First-principles data

According to r2SCAN+U, Ni2SiO4 olivine has a density of states effective mass for electrons of 10 m₀, an effective density of states for electrons at room temperature of 7.9e+20 per cm³, an energy distance to the next-lowest conduction band with the same spin orientation of 0.00 eV, an effective mass of a hole (m*h) of 7.5 m₀, a valence band DOS mass of 8.4 m₀ and a Nv at room temperature of 6.2e+20 per cm³.